Formula	Theory	Remark	Activation barrier from the separately adsorbed reactants [eV]
reaction Ru(EtCp)* + O* → Ru(cyclo[C(CH2CH2)CHCHCHCH])* + OH* on Ru(10-11)	rev-vdW-DF2	this method missed its lab check	1.53
surface step Mo(CH2CHCH2)* + O* → Mo* + CH2CH(CH2)O* on the Mo(111) surface	r2SCAN+rVV10//rev-vdW-DF2	the same calculation in rev-vdW-DF2 missed its lab check; the saddle has no imaginary mode on a rigid slab; the saddle is only one stage's, and another may be higher; DFT didn't follow the whole path	2.25